* Fe2Zn3 (space group P-3m1, #164): LDA (VWN) net magnetic moment μ 0.8 μB per atom
* TiCoGe (space group P-62m), -1.2% uniaxial strain along [11-20]: DFT (LDA) net magnetic moment μ 0.0 μB per atom
* VZn3 (space group Cmcm, #63): PBEsol+SOC net magnetic moment μ 0.2 μB per atom
* Nb2VFe3Ir3Ni3 (space group P-1, #2): DFT-r2SCAN (remark: doubtful) net magnetic moment μ 0.4 μB per atom
* LiFeBr4 (space group I-4, #82), fixed LiFeCl4 cell: PBEsol+U net magnetic moment μ 0.8 μB per atom
* ordered Cd1.5Hg0.5MnTe3 (space group P3m1, #156), fixed Cd3HgZn2Te6 cell: DFT-r2SCAN net magnetic moment μ 0.8 μB per atom
* ScFe (space group Pm-3m, #221): DFT-PBEsol net magnetic moment μ 0.4 μB per atom
* NdNi4Ag (space group F-43m, #216): LDA+U (remark: doubtful: the run may have ended in a false, metastable or unconverged electronic or spin state) net magnetic moment μ 0.3 μB per atom
* Pb2VO4 (space group I4/mmm, #139), fixed Ba2VO4 cell: HSE03 net magnetic moment μ 0.1 μB per atom
* Ba2IrPtO6 (space group Fm-3m, #225): TM (remark: not the ground state) net magnetic moment μ 0.3 μB per atom
* Ba2IrNiO6 (space group Fm-3m, #225): PBEsol+U net magnetic moment μ 0.5 μB per atom
* Mg2EuAs2 (space group P-3m1, #164), (0001) in-plane biaxial strain of -1.5%: DFT-PBEsol net magnetic moment μ 1.4 μB per atom